DFT results

| Compound | Case | Theory | Diameter of the largest gap after removing the most weakly bound molecule [Å] | Covered area fraction (van der Waals spheres) | Maximum gap diameter, d_max [Å] | Average height of each molecule's highest atom above the surface [Å] |
|---|---|---|---|---|---|---|
| clean Ir(111) surface | full inhibitor layer of (dimethylamino)trimethylsilane (bound by SiMe3(NMe2) → SiC5H14N* + ½ H2), grafting density 1.9 molecules/nm², 1.59 nm² simulation cell | r²SCAN+rVV10 | 7.8 | 0.81 | 1.9 | 5.5 |